Task: estimate the PBEsol (partly with r2SCAN force constants) + T-matrix and Boltzmann transport result for interstitial B in rutile GeO2 (space group P42/mnm) (charge +3, no free-carrier scattering, 1e20 defects/cm³) (remark: the same calculation in r2SCAN missed its lab check on dopants that give free carriers; the defect's scattering is probably a little low).
Answer: in-plane (⊥ c) lattice thermal conductivity at room temperature 27.4 W m-1 K-1 and κ_ph(300 K) along c 43.0 W m-1 K-1

Q: What does HSE06 (partly with r2SCAN force constants) + T-matrix and Boltzmann transport give for the K_Si defect in 4H-silicon carbide (4H polytype, quasi-cubic (k) Si site, charge +1, 2 unpaired electrons, no free-carrier scattering, 1e20 defects/cm³) (remark: the same calculation in r2SCAN missed its lab check on dopants that give free carriers; the defect's scattering is probably a little low; leaves out scattering by the defect's spin or reorientation; from a small supercell, whose images affect the defect strongly)?
A: The in-plane (⊥ c) lattice thermal conductivity at room temperature is 176 W m-1 K-1 and the κ_ph(300 K) along c is 154 W m-1 K-1.

Q: What does PBEsol (partly with r2SCAN force constants) + T-matrix and Boltzmann transport give for Ni on In's site in zinc-blende InP (space group F-43m) (charge -1, 2 unpaired electrons, no free-carrier scattering, 1e20 defects/cm³) (remark: the same calculation in r2SCAN missed its lab check on dopants that give free carriers; the defect's scattering is probably a little low; leaves out scattering by the defect's spin or reorientation; from a small supercell, whose images affect the defect strongly; sensitive to a small gap between the defect's levels)?
A: The κ_lat at room temperature with the defect modeled as a pure force-constant perturbation is 13.7 W m-1 K-1.

Q: What does PBEsol (partly with r2SCAN force constants) + T-matrix and Boltzmann transport give for the Al_i defect in silicon (charge +2, 1 unpaired electron, no free-carrier scattering, 1e20 defects/cm³) (remark: the same calculation in r2SCAN missed its lab check on dopants that give free carriers; leaves out scattering by the defect's spin or reorientation)?
A: The lattice thermal conductivity κ_L at room temperature for a boundary mean free path of 20 nm is 12.2 W m-1 K-1, the lattice thermal conductivity κ_L at room temperature for a boundary mean free path of 100 nm is 24.5 W m-1 K-1 and the lattice thermal conductivity κ_L at room temperature for a boundary mean free path of 1000 nm is 45.1 W m-1 K-1.

Task: estimate the PBEsol (partly with r2SCAN force constants) + T-matrix and Boltzmann transport result for Sr on Si's site in beta-Si3N4 (space group P63/m) (charge -2, Sr relaxed off the site, like an interstitial beside a vacancy, no free-carrier scattering, 1e20 defects/cm³, averaged over directions) (remark: the same calculation in r2SCAN missed its lab check on dopants that give free carriers; this method makes the pure crystal's conductivity far too high).
Answer: lattice thermal conductivity at room temperature with defect scattering from the mass difference only 89.5 W m-1 K-1

Q: What does PBEsol (partly with r2SCAN force constants) + T-matrix and Boltzmann transport give for interstitial As in wurtzite GaN (space group P63mc) (charge +3, no free-carrier scattering, 1e20 defects/cm³, averaged over directions) (remark: the same calculation in r2SCAN missed its lab check on dopants that give free carriers; the defect's scattering is probably a little low; rough, as an atom is too loosely held to be harmonic)?
A: The κ_lat at room temperature with defect-induced IFC changes alone (defect mass set to zero) is 59.9 W m-1 K-1.

Q: What does r2SCAN + T-matrix and Boltzmann transport give for Mn on In's site in bixbyite In2O3 (space group Ia-3) (C2-symmetric In site, charge +2, 2 unpaired electrons, no free-carrier scattering, 1e20 defects/cm³) (remark: this method missed its lab check on dopants that give free carriers; the defect's scattering is probably a little low; leaves out scattering by the defect's spin or reorientation; sensitive to a small gap between the defect's levels)?
A: The lattice thermal conductivity κ_L at room temperature for a boundary mean free path of 20 nm is 3.37 W m-1 K-1, the lattice thermal conductivity κ_L at room temperature for a boundary mean free path of 100 nm is 5.50 W m-1 K-1 and the lattice thermal conductivity κ_L at room temperature for a boundary mean free path of 1000 nm is 9.30 W m-1 K-1.

Task: estimate the PBEsol (partly with r2SCAN force constants) + T-matrix and Boltzmann transport result for the Ge_Te defect in zinc telluride (charge -2, no free-carrier scattering, 1e20 defects/cm³) (remark: the same calculation in r2SCAN missed its lab check on dopants that give free carriers; the defect's scattering is probably a little low; the change in the bonds probably reaches beyond the atoms calculated).
Answer: lattice thermal conductivity κ_L at room temperature for a boundary mean free path of 20 nm 2.49 W m-1 K-1, lattice thermal conductivity κ_L at room temperature for a boundary mean free path of 100 nm 5.14 W m-1 K-1 and lattice thermal conductivity κ_L at room temperature for a boundary mean free path of 1000 nm 10.8 W m-1 K-1

Task: estimate the HSE06 (partly with r2SCAN force constants) + T-matrix and Boltzmann transport result for the Cr_In defect in indium arsenide (charge +1, 2 unpaired electrons, no free-carrier scattering, 1e20 defects/cm³) (remark: the same calculation in r2SCAN missed its lab check on dopants that give free carriers; leaves out scattering by the defect's spin or reorientation).
Answer: lattice thermal conductivity at room temperature with defect scattering from the mass difference only 23.5 W m-1 K-1

Q: What does HSE06 (partly with r2SCAN force constants) + T-matrix and Boltzmann transport give for C on N's site in wurtzite AlN (space group P63mc) (charge +5, C relaxed off the site, like an interstitial beside a vacancy, no free-carrier scattering, 1e20 defects/cm³, averaged over directions) (remark: the same calculation in r2SCAN missed its lab check on dopants that give free carriers; the defect's scattering is probably a little low; the force constants are rough)?
A: The κ_lat at room temperature with the defect modeled as a pure force-constant perturbation is 95.7 W m-1 K-1.

Task: estimate the r2SCAN + T-matrix and Boltzmann transport result for the S_Ge defect in zinc-blende GeSi (ordered model, neutral) (remark: this method missed its lab check; rough, as it's largely extrapolated to long waves; rough, as its electronic state depends on the k-points; the real, disordered material conducts heat much less well; rough, as a distortion around the defect is nearly unstable; sensitive to a small gap between the defect's levels).
Answer: κ_L at room temperature with 1 × 10²¹ defects/cm³ 6.06 W m-1 K-1

Task: estimate the HSE06 (partly with r2SCAN force constants) + T-matrix and Boltzmann transport result for interstitial Mn in α-Al2O3 (space group R-3c) (charge +3, 2 unpaired electrons, no free-carrier scattering, 1e20 defects/cm³, averaged over directions) (remark: the same calculation in r2SCAN missed its lab check on dopants that give free carriers; the defect's scattering is probably a little low; leaves out scattering by the defect's spin or reorientation).
Answer: lattice thermal conductivity κ_L at room temperature for a boundary mean free path of 20 nm 9.74 W m-1 K-1, lattice thermal conductivity κ_L at room temperature for a boundary mean free path of 100 nm 15.1 W m-1 K-1 and lattice thermal conductivity κ_L at room temperature for a boundary mean free path of 1000 nm 22.4 W m-1 K-1

Q: What does PBEsol (partly with r2SCAN force constants) + T-matrix and Boltzmann transport give for the H_O defect in baddeleyite (zirconium dioxide) (threefold O site, charge -1, no free-carrier scattering, 1e20 defects/cm³, averaged over directions) (remark: the same calculation in r2SCAN missed its lab check on dopants that give free carriers; the change in the bonds probably reaches beyond the atoms calculated; the host's anharmonic force constants fit less well than usual; rough, as an atom is too loosely held to be harmonic; sensitive to a small gap between the defect's levels)?
A: The lattice thermal conductivity at room temperature with defect scattering from the mass difference only is 10.7 W m-1 K-1.

Task: estimate the HSE06 (partly with r2SCAN force constants) + T-matrix and Boltzmann transport result for the P_O defect in baddeleyite-type hafnia (threefold O site, charge -1, P relaxed off the site, no free-carrier scattering, 1e20 defects/cm³, averaged over directions) (remark: the same calculation in r2SCAN missed its lab check on dopants that give free carriers; the defect's scattering is probably a little low; the host's anharmonic force constants fit less well than usual).
Answer: lattice thermal conductivity κ_L at room temperature for a boundary mean free path of 20 nm 4.46 W m-1 K-1, lattice thermal conductivity κ_L at room temperature for a boundary mean free path of 100 nm 6.49 W m-1 K-1 and lattice thermal conductivity κ_L at room temperature for a boundary mean free path of 1000 nm 8.87 W m-1 K-1

Q: What does HSE06 (partly with r2SCAN force constants) + T-matrix and Boltzmann transport give for the N_i defect in zinc oxide (charge +1, 2 unpaired electrons, no free-carrier scattering, 1e20 defects/cm³) (remark: the same calculation in r2SCAN missed its lab check on dopants that give free carriers; the defect's scattering is probably a little low; leaves out scattering by the defect's spin or reorientation; from a small supercell, whose images affect the defect strongly)?
A: The in-plane (⊥ c) lattice thermal conductivity at room temperature is 40.4 W m-1 K-1 and the κ_ph(300 K) along c is 40.7 W m-1 K-1.

Task: estimate the r2SCAN + T-matrix and Boltzmann transport result for the W_i defect in cubic boron arsenide (space group F-43m) (neutral, 1e20 defects/cm³) (remark: this method missed its lab check; rough, as a distortion around the defect is nearly unstable).
Answer: κ_lat at room temperature with defect-induced IFC changes alone (defect mass set to zero) 89.6 W m-1 K-1